* isolated neutral C–Ge diatomic system, lowest-energy state found, with respect to the isolated atoms: scalar-relativistic ωB97M-V (remark: not checked against measurements) interatomic potential at 0.4 Å 786.8 eV, interatomic potential at 0.45 Å 556.2 eV, interatomic potential at 0.5 Å 399.5 eV, interatomic potential at 0.6 Å 217.8 eV, interatomic potential at 0.7 Å 126.7 eV, interatomic potential at 0.8 Å 76.85 eV
* indium zinc oxide (amorphous, 1 In per 1 Zn), In atom (bonded to 6 O; 3.31 Å from the defect) at interstitial H (charge +1; as a hydroxyl; nearest metals In at 2.5 Å, In at 2.6 Å, In at 2.9 Å, In at 3.2 Å and Zn at 3.2 Å): r2SCAN (remark: such values missed their lab check, which had only other elements; a learned potential made the glass; includes a lasting rearrangement of the glass; the sign means little, as η is near 1) nuclear quadrupole interaction constant C_Q(¹¹⁵In) -87 MHz, quadrupolar asymmetry 0.98
* supported Pd_2 cluster on bare α-Al2O3(0001), minimum-energy surface-parallel geometry: r²SCAN+rVV10 (remark: the flat form isn't level) minimum Pd–Pd distance within the cluster 2.53 Å, shortest bond length to surface O 2.09 Å, net Bader charge of the cluster -0.18 e, ms of the cluster (Hirshfeld, net) 0.1 Bohr magnetons, cluster–support adhesion energy, E_adh (gas-phase cluster fixed in the adsorbed geometry as reference, positive for binding) 2.83 eV
* amorphous InGaZnO_x (In/Ga/Zn molar ratio 2/2/1), Ga atom (bonded to 4 O at 1.83 to 1.92 Å), quenched structure 7, no defects: r²SCAN with semicore states (remark: such values missed their lab check; a learned potential made the glass) ⁷¹Ga quadrupole coupling C_Q (eQV_zz/h) 28.0 MHz
* rock-salt YSb, r2SCAN-relaxed structure: r²SCAN + spin-orbit coupling (remark: without dispersion, so weakly bound layers or chains may lie too far apart) ballistic-limit conductance per cross-sectional area, current crossing the (001) plane 0.0957 ×10¹⁵ S/m², ballistic-limit conductance per cross-sectional area, current crossing the (110) plane 0.0970 ×10¹⁵ S/m², ballistic-limit conductance per cross-sectional area, current crossing the (111) plane 0.0988 ×10¹⁵ S/m²
* SiHCl2 adsorbed on Si-terminated tetragonal MoSi2(112) precovered with 19.4 Mo per nm², 1.24 nm² cell: rev-vdW-DF2 (remark: a pose with a barely broken bond is lower; an adsorbed state may be short-lived) shortest Cl-Mo distance (adsorbate Cl, surface Mo) 2.54 Å, shortest Si-Mo distance (adsorbate Si, surface Mo) 2.42 Å, shortest H-Mo distance (adsorbate H, surface Mo) 1.95 Å, longest Cl-Si bond length in the adsorbate 2.29 Å, intramolecular Si–H bond length of the adsorbed species 1.62 Å
* wurtzite MgSe, 180° domain wall, (10-10) wall plane, zigzag-type domain wall, IDB* configuration, strained biaxially by -3% transverse to the polar axis: r2SCAN (remark: not checked against measurements) areal energy density of the domain wall 95.8 mJ/m², domain-wall motion barrier per unit wall area 240.9 mJ/m², change in polarization across the domain wall 111.4 μC/cm2
* dissociative electron ionisation of an isolated CF3CF2CH3 molecule giving neutral CH3CF2CF2, F⁺ and 2 outgoing electrons, parent molecule: 1,1,1,2,2-pentafluoropropane: r²SCAN-D4//ωB97X-D3(BJ) reaction threshold energy from thermochemistry at 0 K 22.76 eV
* CdS in P63mc, I2 stacking fault on (0001), under 2% tensile biaxial strain in the plane: r2SCAN (remark: not checked against measurements) fault energy per unit area 18.8 mJ/m²
* gas-phase dissociative ionization e⁻ + YCp3 → YCp2 + Cp⁺ + 2 e⁻: PBE0-D3(BJ)//ωB97X-D3(BJ) (remark: not checked against measurements) reaction threshold energy from thermochemistry at 0 K 12.19 eV
* wurtzite Al0.83Sc0.17N with Lu on 2.08% of the cation sites, stress-free, one quasi-random Al39Sc8LuN48 cell: r2SCAN piezoelectrically stiffened longitudinal sound velocity along the c axis 9.51 km s⁻¹
* perovskite (SrTiO3)_4 cell with Bi occupying 1 and Li occupying 1 of the Sr positions, lowest-energy config. found, stress = 0, SG Pm, pseudocubic a ≤ b ≤ c, single domain, 0 K, const. strain: LDA (remark: the same calculation in r2SCAN+rVV10 missed its lab check; the cell is polar, so this may be a frozen ferroelectric's response; omits the quantum motion that keeps real SrTiO3 non-polar) ⟨εs⟩ 78.0, static dielectric constant ε0 in the a direction 98.1, static κ along the b axis 78.5, static relative permittivity along the c axis 57.6
* zinc-blende Si0.5Ge0.5, vacant Ge site adjacent to F at an interstitial site, chemically ordered alloy, total spin moment of 0 μ_B in the +1 charge state and 1 μ_B in the 0 charge state: r²SCAN + one-dimensional multiphonon theory with HSE06 coupling (remark: the same atoms are lower as another defect; one charge is never the lowest (negative U); one charge would lose its carrier to a band; such values missed their lab check badly, and real capture can be far faster) σp (direct multiphonon, 300 K, q = 0) 1.8e-15 cm²
* Ti(HF)NF2 on the mixed nitrogen/titanium-terminated TiN (100) surface: rev-vdW-DF2 (remark: this method missed its lab check; a bond is so stretched that an adsorbate may be little more than its pieces; some starts fell apart, so it may be short-lived) reaction energy to form it from solid titanium and gaseous HF, NH3 and H2 -5.06 eV
* zircon (ZrSiO4), vacant Zr site, charge -3, spin 1/2, about Cs symmetry, nucleus: Zr with 8 O at 1.97 to 2.38 Å, 2.37 Å from the atom with the most spin: r²SCAN on HSE06 geometries (remark: this charge is never the stable one; the state is in doubt) ⁹¹Zr nuclear quadrupole coupling constant (NQCC) -43.4 MHz, Voronoi atomic spin population ρ -0.010 electrons
* (100) LiF, reaction Li* + F* + CH3OH(g) → Li(OCH3)* + HF(g) at a top Li atom (originally bonded to 5 F), 1.18 nm² surface cell: RPBE//r²SCAN+rVV10 (remark: not checked against measurements) ligand-uptake reaction energy 1.26 eV
* β-Si3N4(0001) with surface densities of 6.0 nm⁻² for NH2 and 6.0 nm⁻² for NH, band of the Si-Cl stretch of Cl bonded to Si (mixed with the torsion of NH2 bonded to Si; skeletal bend at Si bonded to two C, Cl and N; one mode per cell) at the reacting site after the step N-H* + SiMe3Cl → N-SiMe2Cl* + CH4, cell area 1.5 nm²: PBEsol (remark: the product may have lower forms) average length of the stretching bonds 2.113 Å
* AlB2-type VB2 in P6/mmm: TASK (remark: not checked against measurements) ρ₀λ product along a (constant mean free path approximation) 8.17 ×10⁻¹⁶ Ω m², resistivity–mean free path product for transport along c, constant-λ approximation 6.18 ×10⁻¹⁶ Ω m², direction-averaged ρ₀λ product (constant mean free path approximation) 7.38 ×10⁻¹⁶ Ω m²
* amorphous TiO2 with 4.1 OH per nm², reaction O-[C6H11]* + HfCl4 → O-HfCl3* + [C6H11]Cl at a full inhibitor layer of 3-hexyne (bound by hexyne + H* → C6H11*; 2.7 per nm²), 1.46 nm² cell: r²SCAN+rVV10 (remark: an unconfirmed saddle; one patch of a glass that a learned potential made) Bader net atomic charge of the reacting O at the saddle point -1.08 e, Bader net atomic charge of the reacting C at the saddle point 0.24 e, Bader net atomic charge of the reacting Hf at the saddle point 2.50 e, Bader net atomic charge of the reacting Cl at the saddle point -0.22 e
* low-cristobalite SiO2(101) carrying 4.9 single silanol (≡Si–OH) sites per nm², etch step (*O)3Si(CF3) + HF(g) → (*O)2SiF(CF3) + *OH (HF breaking the Si-O back bond), 1.63 nm² surface cell: r²SCAN+rVV10 (remark: not checked against measurements) ΔE_ads prior to reaction (< 0 when bound) -0.54 eV, ΔE_rxn from isolated reactants to product -0.41 eV, reaction energy from separated reactants to product at the most favorable site found -0.48 eV
* reaction Ru(cymene)(tmm)(g) + 14 NH3(g) → Ru(s) + 14 HCN(g) + 24 H2(g), cymene: p-cymene, tmm: trimethylenemethane: optB88-vdW//rev-vdW-DF2 (remark: this method missed its lab check, putting depositions too far uphill) E_elec(products) − E_elec(reactants) 29.04 eV, Gibbs reaction energy at 200 °C, all gases at 1 bar each 8.78 eV, Gibbs reaction energy at 300 °C, all gases at 1 bar each 5.71 eV, Gibbs reaction energy at 400 °C, all gases at 1 bar each 2.58 eV
* 3C-SiC in F-43m, La on Si's site, neutral, 1 unpaired electron: HSE06 (partly with r²SCAN force constants) + T-matrix (remark: not checked against measurements; leaves out scattering by the defect's spin or reorientation; from a small supercell, whose images affect the defect strongly) phonon frequency at the scattering resonance 2.4 THz
* vacancy-compensated Ca-doped Pca2₁ Hf0.5Zr0.5O2, Ca on 3.12% of cation sites and vacancies on 1.56% of O sites, ε_biax = +2%, (111) film, one Zr16Hf15CaO63 SQS, monodomain, axes: 1 long, 3 along P (P = 0 in fluorite): LDA (remark: not checked against measurements) effective piezoelectric coefficient d33,f of a clamped film along the film normal 2.68 pm/V
* H/Si(110) (H-capped everywhere but the reacting site), band of the symmetric Si-H stretch of SiH2 bonded to Cl and Ge (one mode per cell) at the reacting site after the step SiH2Cl2(g) → SiH2Cl* + Cl* (at two bonded surface atoms (bare Ge and bare Ge)), cell area 1.3 nm²: PBEsol (remark: not checked against measurements; the product may have lower forms; rough, from few k-points) sum of the two in-plane components of the infrared intensity per cell 97 km/mol
* baddeleyite-type HfO2, Ru substituting for Hf, charge -1, spin 1/2, about C1 symmetry, nucleus: Hf with 7 O at 2.04 to 2.25 Å, 3.32 Å from the atom with the most spin: r²SCAN on HSE06 geometries (remark: hardly checked against measurements for such a metal; the isotropic part lacks core polarization) ¹⁷⁷Hf Fermi contact hyperfine interaction 11.3 MHz, axial hyperfine constant b of hafnium-177 with A∥ = a + 2b 0.59 MHz
* amorphous In-Zn oxide (In:Zn = 1:3), Zn atom (bonded to 4 O; 2.47 Å from the defect) at interstitial H (charge -1; as H on metal; nearest metals Zn at 1.7 Å, Zn at 1.7 Å, Zn at 2.5 Å, Zn at 2.7 Å and Zn at 2.8 Å): HSE06 on r²SCAN geometries (remark: such values missed their lab check; a learned potential made the glass; usually not the lowest form at this charge) ⁶⁷Zn C_Q -27.0 MHz
* low-density amorphous structure of InGaZnO4 at 5.53 grams per cubic centimetre, O atom (bonded to 2 Ga and 1 Zn; 3.28 Å from the defect) at interstitial H (charge -1; as H on metal; nearest metals Zn at 1.6 Å, Zn at 1.7 Å, Zn at 2.5 Å, Zn at 2.9 Å and Zn at 3.1 Å): HSE06 on r²SCAN geometries (remark: such values missed their lab check; a learned potential made the glass; usually not the lowest form at this charge; includes a lasting rearrangement of the glass) ¹⁷O quadrupole coupling constant (C_Q) 5.06 MHz
* the gas-phase dissociation NbO(OMe)⁺ → NbO + OCH3⁺ (rearranged): ωB97M-V//ωB97X-D3(BJ) (remark: not checked against measurements) fragmentation energy at 0 K 4.37 eV
* HF-assisted Ge-Si hydrolysis step in aqueous etching of SiGe (modeled by the GeH2(SiH3)-SiH3 cluster), 3 extra explicit H2O, [etchant] = 1 M, direct route, no adduct: B3LYP-D4/C-PCM (remark: this method missed its lab check; ωB97M-V's barriers for Ge and SiGe are far above those from measured etch rates) Gibbs energy change at 25 °C on going from the structure at the foot of the ωB97M-V barrier to the one at its top 189.1 kJ/mol
* indium zinc oxide (amorphous, 1 In per 5 Zn), Zn atom (bonded to 4 O; 3.15 Å from the defect) at an O vacancy (charge 0; the missing O was bonded to 3 In; nearest metals In at 1.8 Å, In at 1.9 Å, In at 2.3 Å, Zn at 3.1 Å and Zn at 3.2 Å): r2SCAN (remark: not checked against measurements; a learned potential made the glass; with the core hole its sign may differ) Zn 1s binding energy shift in the initial-state approximation, relative to the Zn mean in the pristine film 0.27 eV, initial-state Zn 1s core-level shift (CLS) from the same atom's binding energy in the pristine structure 0.08 eV
* gaseous SbOF2⁺, cation of: difluorooxoantimony: ωB97M-V//ωB97X-D3(BJ) (remark: a ground state's spin is unsure) ground state multiplicity M 3
* gas-phase reaction InMe2Et → InMe2 + Et: CCSD(T)//PBE0-D3(BJ) (remark: not checked against measurements) bond dissociation enthalpy, ΔH_298 245.8 kJ/mol